First-principles data

| compound | system | theory | remark | energy of the transition state with respect to the separated reactants (free molecule and glass) [eV] | barrier height from the molecule's lowest-energy configuration adjacent to the bond [eV] |
|---|---|---|---|---|---|
| Si27C18O45H54 model of porous organosilicate glass (SiCOH) with two methyls for every three silicon atoms | reaction Si-O + H2S → Si-SH + H-O of one molecule with one Si-O bond, at one 1.63 Å bond picked for a low product, with the attacked Si bonded to 3 O and 1 C, and the leaving O to 2 Si at an angle of 151° to the bond | rev-vdW-DF2 on r2SCAN+rVV10 geometries | barely checked against measurements; the glass is a bond-switching model; probably about 0.2 eV too low, to judge by coupled cluster on molecules | 1.48 | 1.88 |